DFT results

We ran rVV10 on C24H28N2O4 (C2/c) (under 3 GPa pressure) and found that its harmonic mean of the directional hole effective masses is 1.956 m_e.
When C38H40Cl6N6O2S2 (P-1) is calculated with mBEEF, the harmonic mean of the directional hole effective masses is 1.041 m_e.
We ran r²SCAN on Mg3P2O8 (Cmce) (+1% biaxial strain in the (001) plane) (remark: doubtful) and found that its harmonic mean of the directional hole effective masses is 2.873 m_e.
We ran HSE06 on Cl3 Cs3 Mo1 O3 (R3) (remark: doubtful) and found that its harmonic mean of the directional hole effective masses is 3.291 m_e.
When lithium silver fluoride (Li2AgF3) (P-3m1) (under 3 GPa pressure) is calculated with r²SCAN (remark: doubtful: two programs disagree under PBEsol), the harmonic mean of the directional hole effective masses is 2.834 m_e.
When cadmium mercury zinc telluride (CdHgZn4Te6) (P3m1) is calculated with PBEsol, the harmonic mean of the directional hole effective masses is 0.162 m_e.
We ran r²SCAN+rVV10 on Mo4 Se1 Te7 (Cm) (-3.6% isotropic strain within the (100) plane) (remark: doubtful: two programs disagree under rev-vdW-DF2) and found that its harmonic mean of the directional hole effective masses is 0.896 m_e and its strain energy is 35.78 meV atom⁻¹.
When AgAlTe2 (I-42d) (+3% biaxial strain in the (100) plane) is calculated with PBEsol, the harmonic mean of the directional hole effective masses is 0.235 m_e, the strain energy is 8.222 meV atom⁻¹ and the average of the two in-plane principal stresses (tension taken as positive) is 1.489 GPa.
When Ga2Te5 (I4/m) (+2% uniaxial strain along [100]) is calculated with MS-PBEl (remark: doubtful), the harmonic mean of the directional hole effective masses is 0.422 m_e.
We ran r²SCAN on CaPb3Ge2O8 (C2) (remark: doubtful) and found that its harmonic mean of the directional hole effective masses is 1.875 m_e.
We ran optB86b-vdW on InScZnO4 (R3m) and found that its harmonic mean of the directional hole effective masses is 1.965 m_e.
When niobium chloride (NbCl5) (P63/mmc) is calculated with HSE06+D3 (remark: doubtful), the harmonic mean of the directional hole effective masses is 4.984 m_e.
When Cs1 Hg1 N3 O6 (R3) ((0001) in-plane biaxial strain of -4.5%, no out-of-plane cell relaxation) is calculated with PBEsol (remark: doubtful), the harmonic mean of the directional hole effective masses is 1.227 m_e.
We ran r²SCAN+rVV10 on Cl3 F3 Ge1 Si1 (C2/m) (remark: doubtful) and found that its harmonic mean of the directional hole effective masses is 1.666 m_e.
We ran PBEsol on Al3B2P5 (I-4m2) and found that its harmonic mean of the directional hole effective masses is 0.371 m_e.
When Pb1 S1 Se4 Zn4 (I-4m2) is calculated with PBEsol, the harmonic mean of the directional hole effective masses is 0.735 m_e.
We ran PBEsol on silver indium bismuth iodide (Ag2InBiI6) (R3) (at the lattice parameters of K2InBiI6) and found that its harmonic mean of the directional hole effective masses is 0.623 m_e.
When calcium zirconium selenide (CaZrSe3) (Pnma) is calculated with LDA (remark: doubtful: the gap is so narrow that the bands may be inverted), the harmonic mean of the directional hole effective masses is 0.610 m_e.
When intermetallic NaSrHgBi (F-43m) (-3% isotropic strain within the (001) plane) is calculated with HSE03 (remark: doubtful), the harmonic mean of the directional hole effective masses is 0.155 m_e.
When tin bismuth niobium oxide (Sn2BiNbO6) (R3) is calculated with rev-vdW-DF2, the harmonic mean of the directional hole effective masses is 0.672 m_e.
We ran PBEsol on K2 Li2 Se1 Te1 (P4mm) (remark: doubtful: two programs disagree under PBEsol) and found that its harmonic mean of the directional hole effective masses is 0.863 m_e.
When HfTi2S6 (C2/m) (on the lattice of HfZr2S6) is calculated with r²SCAN+D3(BJ), the harmonic mean of the directional hole effective masses is 0.803 m_e.
We ran LDA on SiH3F (P21/c) (+1.5% shear strain between [001] and [010]) (remark: doubtful) and found that its harmonic mean of the directional hole effective masses is 2.384 m_e.
We ran rVV10 on C6H2Br2N2O (P212121) (under 3 GPa pressure) (remark: doubtful) and found that its harmonic mean of the directional hole effective masses is 5.184 m_e.